According to ωB97X-D3(BJ), gaseous RhH(SiCl3)Cl(CO)2 has a dipole moment μ of 2.49 D.